Compound; Symmetry; Theory; Result
Th2PtSi3; Imm2; PBEsol with the coupling to phonons; electronic heat capacity coefficient γel 7.87 mJ/(mol K²)
ScRu3C; Pm-3m; r²SCAN; "width of the photon-energy range with indefinite permittivity 0.00 eV; C* 7; perceptual lightness L* 75; a* value 0.00; yellowness (b*) -7; smallest eigenvalue of the plasma frequency tensor 4.39 eV"